Task: estimate the rev-vdW-DF2 result for Y_Se in free-standing monolayer 2H-MoSe2.
Answer: lowest-energy charge state for a mid-gap Fermi level 0.00 e

Q: What does r2SCAN-D4//ωB97X-D3(BJ) give for the gas-phase proton-transfer reaction MoO2I2 + N2H4 → MoO2(NH2NH)I + HI (remark: the same calculation in ωB97M-V missed its lab check on activation energies)?
A: The 298 K enthalpy of the transition structure for elementary step 1 of 2 on the singlet PES relative to infinitely separated reactants is -12.9 kJ/mol.

Task: estimate the harmonic transition-state theory on optB88-vdW//rev-vdW-DF2 result for CH3N(C)CH2CH2N(CH2)CH3(ads) → CH3N(C)CH2CH2N(CH)CH3(ads) + H(ads) on NiAl(110) with mixed Al/Ni termination (remark: the same calculation in rev-vdW-DF2 missed its lab check on barriers).
Answer: log10 of the forward rate constant in s⁻¹ at 200 °C 5.5, log10 of the forward rate constant in s⁻¹ at 300 °C 6.8, log10 of the forward rate constant in s⁻¹ at 400 °C 7.7 and log10 of the site-normalized backward rate constant in s⁻¹ at unit coverages, 300 °C 7.6

Task: estimate the one-shot HSE06 on r2SCAN+rVV10 orbitals and geometries result for a free-standing (011) film of 8 cation layers cut from monoclinic (P21/c) HfO2 (bare) (remark: not checked against measurements).
Answer: surface energy (mean of both faces) 1.61 J/m^2 and ΔE_tot w.r.t. the bulk P21/c phase 469.5 meV per cation

Task: estimate the RPBE on r2SCAN+rVV10 geometries result for In adatom on free-standing 1L 1H-MoS2 with a MoS6 nanopore (one Mo and all six S bonded to it absent) (remark: the same calculation in r2SCAN+rVV10 missed its lab check; the empty opening is metastable).
Answer: E_bind at the most favourable binding site, free-atom reference, positive when bound 5.30 eV and energy at the most stable site relative to an adatom on the pristine sheet -4.63 eV

Q: What does PBEsol ΔSCF on r2SCAN+rVV10 geometries give for an O atom (bonded to 3 Ir of the surface; accepting an H bond from O) of reacted H2O2 (split into H2O (on Ir) and O (on Ir)) on pristine iridium (111) substrate (adsorbed at a surface density of 0.98 × 10¹⁴ per cm²) (remark: other products may be lower)?
A: The oxygen 1s electron binding energy below the Fermi level after calibration against a single experimental peak is 530.69 eV.

Task: estimate the LAK on r2SCAN geometries result for a Ga atom (bonded to 4 O at 1.85 to 1.90 Å) in a-In–Ga–Zn–O with cation ratio In:Ga:Zn = 2:2:1 (sample 3, generated by quenching, no defect introduced) (remark: such values missed their lab check; a learned potential made the glass; the sign means little, as η is near 1).
Answer: quadrupole interaction constant C_Q of the ⁷¹Ga nucleus 14.0 MHz

Q: What does CCSD(T)//ωB97X-D3(BJ) give for the gas-phase dissociative electron attachment e⁻ + CF3OCF=CF2 → CF2CFO + CF3⁻ (parent molecule: perfluoro(methyl vinyl ether)) (remark: not checked against measurements)?
A: The thermochemical threshold Eth(0 K) is 0.71 eV.

Q: What does PBEsol give for the Ca adatom on the Al-terminated (101) surface of I4/mmm Al4Ca (bulk-terminated, minimum-surface-energy termination) (remark: the same calculation in r2SCAN missed its lab check on pure metals' adatoms; a lower path may exist; this ideal face wouldn't be stable in equilibrium)?
A: The Em (∥ [010]) is 1.33 eV.

Task: estimate the r2SCAN-D4//ωB97X-D3(BJ) result for the gas-phase dissociative ionization e⁻ + HMe-amd → CH3NHC(CH3)NCH2 + H⁺ + 2 e⁻ (parent molecule: N,N'-dimethylacetamidine).
Answer: thermochemical threshold Eth(0 K) 17.02 eV

Task: estimate the RPBE//rev-vdW-DF2 result for the reaction Rh(acac)(cod)* → Rh(cyclo[CH2CH2CHCHCH2CHCHCH])(acac)* + H* on Rh(111) precovered with 5.1 H per nm² (1.57 nm² cell, acac: acetylacetonate, cod: 1,5-cyclooctadiene) (remark: the reactant is unbound in this method, so this means little).
Answer: forward activation barrier from the adsorbed reactant 1.19 eV

Q: What does r2SCAN+rVV10 give for iPrOH adsorbed on bare monoclinic WO3(001) (adsorbed without dissociation, 0.92/nm²) (remark: distant slab atoms move, so it may depend on the cell's size)?
A: The net QTAIM charge of the adsorbate is 0.09 e and the ΔE_vac on adsorption is -0.83 eV.

Q: What does PBE0-D3(BJ)/SMD//B3LYP-D4 with no outer waters give for the aqueous conversion of [Ni(C6H4O2)2(H2O)2]²⁻ (octahedral, triplet, ligand bound by 4 phenolic O) to [Ni(C6H4O2)2]²⁻ (tetrahedral, triplet, ligand bound by 4 phenolic O) (balanced by liquid water; ligand, in any protonation state: catecholate) (remark: not checked against measurements)?
A: The ΔG°(25 °C) is -8.2 kJ/mol.

Task: estimate the scalar-relativistic r2SCAN result for an isolated pair of neutral Ca and Ir atoms (lowest electronic state found, relative to the separate atoms) (remark: not checked against measurements; lacks spin-orbit coupling, which matters here).
Answer: interatomic potential energy U(r) at r = 1 Å 137.5 eV, interatomic potential energy U(r) at r = 1.1 Å 84.03 eV, interatomic potential energy U(r) at r = 1.2 Å 50.86 eV, interatomic potential energy U(r) at r = 1.3 Å 29.88 eV, interatomic potential energy U(r) at r = 1.4 Å 16.62 eV and interatomic potential energy U(r) at r = 1.5 Å 8.389 eV

Q: What does r²SCAN give for bcc Mg (remark: not checked against measurements; the lattice has imaginary phonons at 295 K in one or more functionals)?
A: The Mg s-orbital share of the PDOS at EF is 42 %, the Mg p-orbital share of the PDOS at EF is 55 % and the percentage Mg d character of the projected density of states at the Fermi level is 2 %.

Q: What does transition-state theory on ωB97M-V//r2SCAN+rVV10 give for (1-ethyl-1,4-cyclohexadiene)(ethylbenzene)ruthenium adsorbed on amorphous Ta2O5 with 4.7 OH per nm² (1.27 nm² cell) (remark: not checked against measurements; one patch of a glass that a learned potential made; the slab has a lower form)?
A: The activation energy for molecular desorption from the Arrhenius equation at 250 °C is 1.48 eV, the log10 of the rate coefficient for molecular desorption in s⁻¹ at 150 °C is 0.8, the log10 of the rate coefficient for molecular desorption in s⁻¹ at 250 °C is 4.2, the log10 of the rate coefficient for molecular desorption in s⁻¹ at 350 °C is 6.5 and the log10 of the rate coefficient for molecular desorption in s⁻¹ at 450 °C is 8.1.

Q: What does PW6B95-D3(BJ)//ωB97X-D3(BJ) give for the gas-phase ligand exchange SiH3N(CH3)2 + AlH3 → SiH4 + AlH2(N(CH3)2) (remark: not checked against measurements)?
A: The enthalpy change of the reaction at 298 K is -56.5 kJ/mol.

Q: What does HSE06 give for epitaxial In0.5Ga0.5P/GaAs(001) stack with In0.5Ga0.5P strained to the in-plane lattice constant of GaAs (interface number 2) (remark: the alloy is an ordered stand-in; not checked against measurements)?
A: The conduction band offset (CBM of In0.5Ga0.5P less that of GaAs) is 0.15 eV.

Q: What does harmonic transition-state theory on RPBE//rev-vdW-DF2 give for the reaction CH3C* → CH2C* + H* on Sc/Si-terminated ScSi(010) (axes c < a < b)?
A: The log10 of the forward rate constant in s⁻¹ at 200 °C is 5.7, the log10 of the forward rate constant in s⁻¹ at 300 °C is 7.0, the log10 of the forward rate constant in s⁻¹ at 400 °C is 8.0 and the log10 of the site-normalized backward rate constant in s⁻¹ at unit coverages, 300 °C is 5.9.

Task: estimate the TASK on r2SCAN geometries result for Sn-substituted GaN (P63mc, Ga-site dopant fraction 2.78%, dopant concentration 1.2×10²¹ cm⁻³) (neutral dopants arranged periodically, fixed undoped r2SCAN cell, without spin-orbit interaction) (remark: the same calculation in HSE06 missed its lab check).
Answer: height of the Fermi level above the valence band top 4.024 eV, optical band gap widening 1.229 eV, electron effective mass from the plasma frequency 0.494 m₀ and unscreened plasma energy ħω_p 1.85 eV

Q: What does PBEsol on HSE06 geometries give for a Co substitutional on Ga in beta-Ga2O3 (charge -1, spin 3/2, on the Ga site with 6 O at a mean 2.00 Å, about Cs symmetry, nucleus: Ga with 4 O at 1.84 Å, 3.26 Å from the atom with the most spin)?
A: The ⁶⁹Ga quadrupolar coupling constant CQ is -19.2 MHz and the Voronoi atomic spin population ρ is 0.002 electrons.

Q: What does r²SCAN give for an In atom (with a share of the trapped electrons; neighbours O at 2.18, 2.18, 2.23 and 2.42 Å; nearest metal Ga at 2.64 Å; 1.52 Å from the defect) at an O vacancy (charge 0; the missing O was bonded to 1 In and 2 Ga; nearest metals In at 1.5 Å, Ga at 1.8 Å, Ga at 2.5 Å, Ga at 3.4 Å and Ga at 3.7 Å) in amorphous oxide of In and Ga in the atomic ratio 1:5 (remark: a learned potential made the glass)?
A: The ns(defect) − ns(no defect) within the same atom's sphere is 0.15.

Q: What does ωB97X-D3(BJ) give for gaseous MgCpH (name: (cyclopentadienyl)hydridomagnesium)?
A: The q_Hirshfeld(Mg) is 0.49 e, the cyclopentadienyl Hirshfeld charge q(Cp) is -0.24 e and the Hirshfeld (stockholder) charge of the terminal H directly attached to the central Mg is -0.25 e.

Task: estimate the HSE06-D3(BJ)//r2SCAN+rVV10 result for the etch reaction HfF4(s) + HCOOH(g) → HfF3(HCOO)(g) + HF(g) of bulk HfF4 (space group C2/c) (remark: only r2SCAN+rVV10 has a lab check's verdict).
Answer: ΔE_overall per atom removed 2.58 eV